tetragonal Sr-Au-Zn-In compound SrAu4ZnIn in I-4m2, neutral missing In atom, 28-atom cell | EV93 | density of states within about 0.4 eV of the Fermi level: 0.310 states/eV per atom
rhombohedral Na2PbCdCl6 (sodium lead cadmium chloride) in R3, Mg substitutional on Na (site 1 of 2), 1 in 8 | HSE06 (remark: doubtful) | substitution energy: 1.58 eV